Ta2N in P-31m, Sb migration by the vacancy mechanism, on Ta's site, paired with a vacancy of Ta
functional: RPBE on r²SCAN geometries
remark: the same calculation in r2SCAN missed its lab check
activation energy for diffusion with a frozen-in vacancy concentration: 2.72 eV

OsAl in Pm3̄m, no. 221, vacancy-mediated Y diffusion, substitutional on the Al site, paired with V_Al
functional: r2SCAN meta-GGA
remark: this method missed its lab check; an upper bound
activation energy for diffusion with a frozen-in vacancy concentration: 3.77 eV